Computed values

Crystal & Space group & Case & Method & Remark & Result \\
\hline
zeta-Nb$_2$O$_5$ & - & Fe atom occupying a Nb lattice site (Fe$_\text{Nb}$), 1 in 8 & PBEsol & - & cell spin magnetic moment 3 μB; maximum spin magnetic moment on a single atom 1.874 μB \\
Ge$_5$Si$_5$C$_2$ & P1 & neutral Ge vacancy (V$_\text{Ge}$) (site 4 of 5), 24-atom cell, from the pure elements & PBEsol & - & E$_f$ 0.85 eV \\
VCoAs (vanadium cobalt arsenide) & Pnma & (001) facet, 6.8 Å film & PBEsol & - & net spin moment 0.21 μB per atom \\
Pd$_7$ZnSb$_2$As$_2$ & C2/m & Ga atom occupying a Zn lattice site (Ga$_\text{Zn}$), 1 in 4 & HSE06 & - & substitutional energy -0.82 eV \\
Pd$_6$SnTe$_2$ (palladium tin telluride) & P$\bar{6}$2m & - & PBEsol & - & DOS near E$_F$ (about ±0.2 eV) 0.431 states/eV per atom; VRH shear modulus G 27.68 GPa; Hill-averaged Young's modulus 78.05 GPa; c$_{11}$ 211.8 GPa; c$_{12}$ 146.4 GPa; c$_{13}$ 121.9 GPa \\
MoPt$_2$Si$_3$ (molybdenum platinum silicide) & Pmc2$_1$ & Co atom occupying a Pt lattice site (Co$_\text{Pt}$) (10-fold site), 1 in 8 & HSE06 & - & DOS near E$_F$ (about ±0.4 eV) 0.146 states/eV per atom \\
SrCa$_5$O$_6$ (strontium calcium oxide) & C2/m & - & HSE06 & - & volume 14.4 Å^3/atom \\
HfIrPtNi intermetallic & Pmmm & Fe atom occupying a Pt lattice site (Fe$_\text{Pt}$), 1 in 8 & r2SCAN & - & DOS near E$_F$ (about ±0.4 eV) 0.440 states/eV per atom; electron spin polarization in an energy window around E$_F$ -36.18 %; cell spin magnetic moment 7.198 μB; maximum spin magnetic moment on a single atom 2.826 μB \\
NiRh3Al8 & Pm-3m & - & MACE-MPA-0 (machine-learned potential) & - & E$_{form}$ -0.62 eV/atom \\
SrAg2GaGe & I4mm & (100) surface, 9.0 Å film & MACE-MPA-0 (machine-learned potential) & - & E$_{surf}$ 0.73 J/m² \\
Ti$_2$Ni$_2$Ag intermetallic & P4/mbm & Nb atom occupying a Ti lattice site (Nb$_\text{Ti}$), 1 in 12 & LDA & - & DOS near E$_F$ (about ±0.4 eV) 0.911 states/eV per atom \\
TiPd intermetallic & P2$_1$/m & (010) facet, 9.0 Å film & r2SCAN & - & calculated VBM–CBM gap 0.00 eV \\
MoCoSi & F-43m & (110) surface, 9.7 Å film & PBEsol & - & net spin moment 0.00 μB per atom \\
V$_2$Se$_3$ (vanadium selenide) & P2$_1$/m & (010) facet, 8.2 Å film & PBEsol & - & average nearest-neighbor distance ⟨d$_{NN}$⟩ 2.359 Å; slab thickness between the outermost nuclei 7.513 Å; minimum nearest-neighbour distance 2.283 Å \\
YTl$_2$BiS$_4$ (yttrium thallium bismuth sulfide) & P2/m & - & r2SCAN & - & lattice constant a 7.077 Å; lattice parameter b 4.064 Å; c 7.814 Å \\
Ti$_4$NbCo$_5$ intermetallic & P4/mmm & (101) facet, 11.4 Å film & PBEsol & doubtful & DOS near E$_F$ (about ±0.2 eV) 0.953 states/eV per atom; maximum spin magnetic moment on a single atom 0.731 μB \\